DFT-HSE06 predicts that monoclinic Al$_4$InAs$_5$ (space group C2, No. 5) has a computed band gap E$_g$ of 2.04 eV.